DFT results

- cubic YCs₃Br₆ (space group Fm3̄m), 1.5 GPa: rSCAN m_e* 0.38 m0
- 3C-SiC (space group F-43m), +2% uniaxial strain along [110]: GFN1-xTB (tight binding) m_e* 0.44 m0; vs experimental value: unstrained SiC (3C, F-43m): electron mass = 0.32 m_e (conductivity)
- trigonal ScInN₂ (space group P3m1): r2SCAN m_e* 0.22 m0
- KMgAs (space group P4/nmm), on the lattice of KMgSb: PBEsol m_e* 0.11 m0